[r2SCAN+U] Sr2ScWO6 (space group R-3): K/G = 3.44, speed of sound (longitudinal) = 6.00 km/s, sound velocity vT (shear mode) = 2.75 km/s, Debye sound velocity vD = 3.09 km/s, T_Debye = 392 K, lower limit of lattice thermal conductivity = 1.2 W m-1 K-1
[r²SCAN] C40 Ge2Ta (remark: metallic, and in good metals electrons carry most of the heat): K/G = 1.40, speed of sound (longitudinal) = 5.32 km/s, sound velocity vT (shear mode) = 3.22 km/s, Debye sound velocity vD = 3.55 km/s, T_Debye = 420 K, lower limit of lattice thermal conductivity = 1.0 W m-1 K-1
[r²SCAN] hexagonal C2CrSc (space group P6_3/mmc) (remark: metallic, and in good metals electrons carry most of the heat): K/G = 1.37, speed of sound (longitudinal) = 8.81 km/s, sound velocity vT (shear mode) = 5.36 km/s, Debye sound velocity vD = 5.92 km/s, T_Debye = 808 K, lower limit of lattice thermal conductivity = 2.3 W m-1 K-1
[r²SCAN] Mn2TaAl (space group P4/mmm) (remark: metallic, and in good metals electrons carry most of the heat): K/G = 1.74, speed of sound (longitudinal) = 5.13 km/s, sound velocity vT (shear mode) = 2.92 km/s, Debye sound velocity vD = 3.25 km/s, T_Debye = 397 K, lower limit of lattice thermal conductivity = 1.0 W m-1 K-1
[r²SCAN] orthorhombic ordered W0.25Mo0.75Cr (space group Pmmm) (remark: metallic, and in good metals electrons carry most of the heat): K/G = 1.94, speed of sound (longitudinal) = 6.29 km/s, sound velocity vT (shear mode) = 3.48 km/s, Debye sound velocity vD = 3.87 km/s, T_Debye = 482 K, lower limit of lattice thermal conductivity = 1.3 W m-1 K-1
[r²SCAN] ScPt6Sn (space group P4/mmm) (remark: metallic, and in good metals electrons carry most of the heat): K/G = 2.79, speed of sound (longitudinal) = 4.33 km/s, sound velocity vT (shear mode) = 2.13 km/s, Debye sound velocity vD = 2.40 km/s, T_Debye = 283 K, lower limit of lattice thermal conductivity = 0.75 W m-1 K-1
[r²SCAN] tetragonal Ag2La2O2SeTe (space group P4mm): K/G = 2.05, speed of sound (longitudinal) = 4.03 km/s, sound velocity vT (shear mode) = 2.19 km/s, Debye sound velocity vD = 2.45 km/s, T_Debye = 263 K, lower limit of lattice thermal conductivity = 0.61 W m-1 K-1
[r²SCAN] trigonal Hf2Ni12Si7 (space group P-3) (remark: metallic, and in good metals electrons carry most of the heat): K/G = 2.68, speed of sound (longitudinal) = 6.01 km/s, sound velocity vT (shear mode) = 3.00 km/s, Debye sound velocity vD = 3.36 km/s, T_Debye = 436 K, lower limit of lattice thermal conductivity = 1.3 W m-1 K-1
[r²SCAN] tetragonal CaGaGePd2 (space group P4/nmm) (remark: metallic, and in good metals electrons carry most of the heat): K/G = 4.21, speed of sound (longitudinal) = 4.28 km/s, sound velocity vT (shear mode) = 1.82 km/s, Debye sound velocity vD = 2.05 km/s, T_Debye = 230 K, lower limit of lattice thermal conductivity = 0.62 W m-1 K-1
[r²SCAN] hexagonal CuMg3PtRhY3 (space group P-6) (remark: metallic, and in good metals electrons carry most of the heat): K/G = 3.28, speed of sound (longitudinal) = 4.26 km/s, sound velocity vT (shear mode) = 1.98 km/s, Debye sound velocity vD = 2.23 km/s, T_Debye = 241 K, lower limit of lattice thermal conductivity = 0.60 W m-1 K-1
[r2SCAN+U] Ba3Ce2(CO3)5F2 (space group C2/m): K/G = 2.17, speed of sound (longitudinal) = 5.01 km/s, sound velocity vT (shear mode) = 2.68 km/s, Debye sound velocity vD = 2.99 km/s, T_Debye = 376 K, lower limit of lattice thermal conductivity = 1.0 W m-1 K-1
[r2SCAN+rVV10] monoclinic CaGeTe2 (space group Pm): K/G = 1.82, speed of sound (longitudinal) = 3.50 km/s, sound velocity vT (shear mode) = 1.97 km/s, Debye sound velocity vD = 2.19 km/s, T_Debye = 209 K, lower limit of lattice thermal conductivity = 0.42 W m-1 K-1
[r2SCAN+rVV10] monoclinic Ba3I2Se4 (space group C2/c): K/G = 2.39, speed of sound (longitudinal) = 3.07 km/s, sound velocity vT (shear mode) = 1.59 km/s, Debye sound velocity vD = 1.78 km/s, T_Debye = 161 K, lower limit of lattice thermal conductivity = 0.32 W m-1 K-1
[r2SCAN+rVV10] triclinic C15H12ClN3O (space group P-1): K/G = 2.44, speed of sound (longitudinal) = 3.69 km/s, sound velocity vT (shear mode) = 1.90 km/s, Debye sound velocity vD = 2.13 km/s, T_Debye = 299 K, lower limit of lattice thermal conductivity = 0.93 W m-1 K-1
[r²SCAN] Ba6PtAu2Zn (space group R3) (remark: metallic, and in good metals electrons carry most of the heat): K/G = 2.33, speed of sound (longitudinal) = 2.32 km/s, sound velocity vT (shear mode) = 1.22 km/s, Debye sound velocity vD = 1.36 km/s, T_Debye = 115 K, lower limit of lattice thermal conductivity = 0.21 W m-1 K-1
[r²SCAN] orthorhombic PtSi (space group Pnma) (remark: metallic, and in good metals electrons carry most of the heat): K/G = 2.47, speed of sound (longitudinal) = 4.86 km/s, sound velocity vT (shear mode) = 2.49 km/s, Debye sound velocity vD = 2.79 km/s, T_Debye = 337 K, lower limit of lattice thermal conductivity = 0.90 W m-1 K-1
[r²SCAN] tetragonal BiMg2Pt (space group P4/mmm) (remark: metallic, and in good metals electrons carry most of the heat): K/G = 9.66, speed of sound (longitudinal) = 2.86 km/s, sound velocity vT (shear mode) = 0.86 km/s, Debye sound velocity vD = 0.98 km/s, T_Debye = 106 K, lower limit of lattice thermal conductivity = 0.33 W m-1 K-1
[r2SCAN+rVV10] tetragonal Br5Rb4Tl (space group I4/m): K/G = 2.33, speed of sound (longitudinal) = 2.58 km/s, sound velocity vT (shear mode) = 1.35 km/s, Debye sound velocity vD = 1.51 km/s, T_Debye = 132 K, lower limit of lattice thermal conductivity = 0.25 W m-1 K-1
[r²SCAN] Bi2CuVO7 (space group P-1): K/G = 2.19, speed of sound (longitudinal) = 4.14 km/s, sound velocity vT (shear mode) = 2.21 km/s, Debye sound velocity vD = 2.47 km/s, T_Debye = 307 K, lower limit of lattice thermal conductivity = 0.83 W m-1 K-1
[r²SCAN] monoclinic Ag4Au3Pd (space group C2/m) (remark: metallic, and in good metals electrons carry most of the heat): K/G = 4.34, speed of sound (longitudinal) = 3.52 km/s, sound velocity vT (shear mode) = 1.48 km/s, Debye sound velocity vD = 1.67 km/s, T_Debye = 193 K, lower limit of lattice thermal conductivity = 0.54 W m-1 K-1
[r²SCAN] CaMg2Ga6 (space group Immm) (remark: metallic, and in good metals electrons carry most of the heat): K/G = 1.54, speed of sound (longitudinal) = 4.80 km/s, sound velocity vT (shear mode) = 2.83 km/s, Debye sound velocity vD = 3.14 km/s, T_Debye = 344 K, lower limit of lattice thermal conductivity = 0.79 W m-1 K-1
[r2SCAN+U] orthorhombic CaO4V2 (space group Fddd): K/G = 3.67, speed of sound (longitudinal) = 6.18 km/s, sound velocity vT (shear mode) = 2.76 km/s, Debye sound velocity vD = 3.12 km/s, T_Debye = 405 K, lower limit of lattice thermal conductivity = 1.2 W m-1 K-1
[r²SCAN] monoclinic C2PSe3Y6 (space group C2/m) (remark: metallic, and in good metals electrons carry most of the heat): K/G = 1.42, speed of sound (longitudinal) = 5.87 km/s, sound velocity vT (shear mode) = 3.54 km/s, Debye sound velocity vD = 3.91 km/s, T_Debye = 420 K, lower limit of lattice thermal conductivity = 0.94 W m-1 K-1
[r²SCAN] orthorhombic CuNb2 (space group Fmmm) (remark: metallic, and in good metals electrons carry most of the heat): K/G = 3.83, speed of sound (longitudinal) = 5.00 km/s, sound velocity vT (shear mode) = 2.20 km/s, Debye sound velocity vD = 2.48 km/s, T_Debye = 294 K, lower limit of lattice thermal conductivity = 0.83 W m-1 K-1